Calculated properties

compound & symmetry & system & method & remark & result \\
\hline
Cs$_{2}$AcBiTe$_{4}$ & #10 & - & DFT (PBEsol) & - & volume 42.3 Å³ per atom \\
Mo$_{2}$Re$_{2}$S$_{5}$Se$_{3}$ & #6 & - & HSE06+D3(BJ) & - & density of states within about 0.4 eV of the Fermi level 0.294 states/eV per atom \\
WCrCo$_{2}$ & #123 & tantalum replacing tungsten, 1 in 8 & r²SCAN-L & - & density of states within about 0.4 eV of the Fermi level 0.924 states/eV per atom \\
Hf3ZrC2N2 & R3m & neutral Hf vacancy (site 3 of 3), 32-atom cell, from the pure elements & HSE06 hybrid DFT & doubtful: it includes the strain energy of another functional's geometry & formation energy 5.66 eV \\
Li$_{3}$CuCl$_{4}$ & #160 & - & r²SCAN+D3(BJ) & - & formation energy -1.72 eV per atom \\
monoclinic K2Cd2STeSe & Cm, monoclinic & - & DFT (PBEsol) & doubtful & hole mass (harmonic mean over directions) 0.472 m_e \\
Hf$_{3}$Ti$_{2}$Se$_{8}$Te$_{2}$ & #8 & ultrathin sheet, 1 layer & r²SCAN+D3(BJ) & - & work function 5.21 eV \\
Li2SiTeO6 & R3 & - & HSE06 hybrid DFT & - & lattice constant a 4.882 Å; lattice constant c 14.36 Å \\
ScRh$_{3}$(311) slab & #221 & 3.5 Å film & r²SCAN+rVV10 & - & density of states within about 0.2 eV of the Fermi level 1.586 states/eV per atom \\
GdCrO3 & Pnma & (100) surface, 11.0 Å film & DFT (PBEsol) & not the ground state & ionization energy 3.87 eV \\
Ca$_{5}$Ir$_{3}$O$_{12}$ & #189 & hafnium replacing calcium (7-fold site), 1 in 10 & HSE06 hybrid DFT & doubtful: the average over energy may be far from the value at the Fermi level itself, and can even change the other way & density of states within about 0.4 eV of the Fermi level 0.294 states/eV per atom \\
Zr$_{2}$PdGe$_{2}$ & #127 & neutral boron interstitial, 30-atom cell, from the pure elements & DFT (PBEsol) & - & formation energy -0.09 eV \\
LaCoNiAs$_{2}$ & - & thin film exposing the (100) face, about 8 Å thick, with Pr for the outermost La & DFT (PBEsol) & - & density of states within about 0.2 eV of the Fermi level 1.381 states/eV per atom; spin polarisation near the Fermi level 36.84 %; largest spin moment on one atom 2.117 μB \\
BaAuO2 & R-3m & (11-20) surface, 4.2 Å film & r2SCAN meta-GGA & - & calculated band gap 0.00 eV \\
CaMgIn(10$\bar{1}$0) slab & #189 & 20.7 Å film & SG4 & doubtful & density of states within about 0.2 eV of the Fermi level 0.605 states/eV per atom \\
CaPtPdGa$_{2}$(100) slab & #129 & 6.1 Å film & r2SCAN meta-GGA & - & mean distance to the nearest neighbour 2.598 Å; distance between the film's outermost nuclei 4.526 Å; shortest distance between two atoms 2.456 Å \\
La$_{2}$Ni$_{3}$MnGe$_{4}$ & #115 & - & r²SCAN+rVV10 & - & density of states within about 0.4 eV of the Fermi level 0.531 states/eV per atom; spin polarisation near the Fermi level 2.90 %; largest spin moment on one atom 3.781 μB \\
LaZrGe & I4/mmm & neutral La vacancy, 30-atom cell & r2SCAN meta-GGA & - & mean outward shift of the defect site's first shell of neighbours -0.010 Å; largest shift of a host atom 0.108 Å \\
U$_{2}$SbN$_{2}$ & #164 & - & DFT (PBEsol) & - & density of states within about 0.2 eV of the Fermi level 1.726 states/eV per atom; spin polarisation near the Fermi level 74.46 %; largest spin moment on one atom 1.090 μB \\
Hf$_{2}$IrCo$_{2}$ & - & thin film exposing the (100) face, about 10 Å thick (on the ordered crystal's own axes), with Ni for the outermost Co & HSEsol & - & calculated band gap 0.00 eV \\
ordered SnS$_{0.5}$Te$_{0.5}$(010) slab & #26 & 13.8 Å film & r2SCAN meta-GGA & doubtful: the cells may differ in a second way, such as a distortion that only some of them made, so their differences needn't come from the stated change & calculated band gap 0.68 eV \\
WRu$_{3}$Si$_{2}$(110) slab & #123 & 8.1 Å film & r2SCAN meta-GGA & - & work function 4.77 eV \\
Pb$_{2}$SO$_{4}$F$_{2}$ & #15 & selenium replacing fluorine, 1 in 8 & HSE06 hybrid DFT & - & calculated widest gap near the Fermi level 2.890 eV; calculated gap between filled and empty levels 1.461 eV; net spin moment of the cell 1 μB \\
HfZr2S2Te3Se & Cm & - & DFT (PBEsol) & doubtful: it includes the strain energy of another functional's geometry & formation energy -1.15 eV per atom \\